First-principles data

DFT-r2SCAN gives the (010) surface of BaO6Cl2 (space group Fdd2) (10.0 Å film) an E_surf of 0.2 J/m^2.

DFT-HSE06 predicts that the (1 1 0) surface of C5TiZr4 (space group No. 139) (d_slab = 9.2 Å) (remark: doubtful: it includes the strain energy of another functional's geometry) has an E_surf of 1.7 J/m^2.